First-principles data

compound	space group	system	functional	remark	isotropic component of the phosphorus-31 hyperfine tensor [MHz]	³¹P anisotropic hyperfine coupling constant b (A∥ = a + 2b) [MHz]
3C-GaP	-	H(i)-Cd(Ga) pair, charge -1, spin 1/2, about C3v symmetry, nucleus: P with 3 Ga at 2.32 to 2.33 Å and 1 Cd at 2.50 Å, 5.6 Å from the atom with the most spin, mean of 3 alike	PBEsol on HSE06 geometries	this charge is never the stable one; the isotropic part lacks core polarization; in a test radical the isotropic part was over 25% off the all-electron value	41.7	4.57
cubic InP	F-43m, no. 216	V(In)-Se(P) pair, charge -1, spin 1/2, about Cs symmetry, nucleus: P with 4 In at 2.56 to 2.58 Å, 4.06 Å from the atom with the most spin, mean of 2 alike	HSE	the isotropic part lacks core polarization	33.1	15.7